Computed values

orthorhombic Cu$_{4}$KS$_{3}$ in Cmcm, #63 was studied in PBE, where its D$_{calc}$ equals 4.15 g/cc, its decomposition energy ΔE$_{d}$ (compound minus competing phases) equals 49 meV atom⁻¹, its cohesive energy equals 3.41 eV atom⁻¹ and its density of states at the Fermi level equals 0.33 per eV per atom. Measurements on Cu4KS3 (tetragonal, P4/mmm) find a density of 4.565 g/cm³ (X-ray density).